First-principles data

Q: What does PET-OMAD-S (machine-learned potential) give for trigonal Cu2CaBaAs2 in No. 164?
A: The elastic constant C44 is 36.85 GPa, the Poisson's ratio (Hill average) is 0.230, the longitudinal speed of sound in a polycrystal is 4.438 km/s, the transverse speed of sound in a polycrystal is 2.629 km/s and the elastic Debye temperature is 311.0 K.

Task: estimate the PET-OMat-S (machine-learned potential) result for rhombohedral Ga2In5As2Sb5 in No. 160.
Answer: elastic constant C44 18.27 GPa, Poisson's ratio (Hill average) 0.283, Vickers hardness (empirical estimate) 3.111 GPa, longitudinal speed of sound in a polycrystal 3.572 km/s, transverse speed of sound in a polycrystal 1.965 km/s and elastic Debye temperature 203.8 K

Task: estimate the MACE-MPA-0 (machine-learned potential) result for rhombohedral TaLu6O12 in No. 148.
Answer: elastic constant C44 68.62 GPa, Poisson's ratio (Hill average) 0.306, longitudinal speed of sound in a polycrystal 5.069 km/s, transverse speed of sound in a polycrystal 2.680 km/s and elastic Debye temperature 380.7 K

Q: What does PET-OMat-S (machine-learned potential) give for tetragonal InZnCo2Ir2Hf2 in No. 115?
A: The elastic constant C44 is 93.51 GPa, the Poisson's ratio (Hill average) is 0.343, the longitudinal speed of sound in a polycrystal is 4.315 km/s, the transverse speed of sound in a polycrystal is 2.112 km/s and the elastic Debye temperature is 282.6 K.

Task: estimate the MACE-MPA-0 (machine-learned potential) result for tetragonal TiPb4Ba2O8 in No. 139.
Answer: elastic constant C44 34.23 GPa, Poisson's ratio (Hill average) 0.309, longitudinal speed of sound in a polycrystal 4.253 km/s, transverse speed of sound in a polycrystal 2.235 km/s and elastic Debye temperature 278.9 K

Q: What does SevenNet-l3i5 (machine-learned potential) give for BaSr4Y4 in I4/mmm?
A: The elastic constant C44 is 10.69 GPa, the Poisson's ratio (Hill average) is 0.362, the longitudinal speed of sound in a polycrystal is 2.800 km/s, the transverse speed of sound in a polycrystal is 1.301 km/s and the elastic Debye temperature is 125.0 K.

Task: estimate the PET-OMat-S (machine-learned potential) result for RbMgCrF6 in P312.
Answer: elastic constant C44 12.90 GPa, Poisson's ratio (Hill average) 0.301, longitudinal speed of sound in a polycrystal 4.320 km/s, transverse speed of sound in a polycrystal 2.304 km/s and elastic Debye temperature 298.7 K

Q: What does PET-OMAD-S (machine-learned potential) give for TiPtGe in P4/nmm?
A: The elastic constant C44 is 42.04 GPa, the Poisson's ratio (Hill average) is 0.370, the longitudinal speed of sound in a polycrystal is 4.447 km/s, the transverse speed of sound in a polycrystal is 2.022 km/s and the elastic Debye temperature is 257.9 K.

Task: estimate the MACE-MPA-0 (machine-learned potential) result for trigonal Al5InAsSb5 in No. 156.
Answer: elastic constant C44 20.24 GPa, Poisson's ratio (Hill average) 0.300, Vickers hardness (empirical estimate) 3.516 GPa, longitudinal speed of sound in a polycrystal 4.330 km/s, transverse speed of sound in a polycrystal 2.313 km/s and elastic Debye temperature 248.5 K

Q: What does PET-OMat-S (machine-learned potential) give for tetragonal Bi8NiZnRh2 in No. 139?
A: The elastic constant C44 is 8.01 GPa, the Poisson's ratio (Hill average) is 0.387, the longitudinal speed of sound in a polycrystal is 2.820 km/s, the transverse speed of sound in a polycrystal is 1.212 km/s and the elastic Debye temperature is 137.2 K.

Q: What does MACE-MPA-0 (machine-learned potential) give for tetragonal AlAu6Ni in No. 123?
A: The elastic constant C44 is 31.25 GPa, the highest zone-centre vibration of the computed cell is 160.3 cm⁻¹, the Poisson's ratio (Hill average) is 0.415, the longitudinal speed of sound in a polycrystal is 3.268 km/s, the transverse speed of sound in a polycrystal is 1.244 km/s and the elastic Debye temperature is 164.3 K.

Task: estimate the MACE-MPA-0+D3(BJ) (machine-learned potential) result for tetragonal copper(I) perrhenate in No. 110.
Answer: elastic constant C44 12.47 GPa, Poisson's ratio (Hill average) 0.381, longitudinal speed of sound in a polycrystal 3.108 km/s, transverse speed of sound in a polycrystal 1.363 km/s and elastic Debye temperature 185.2 K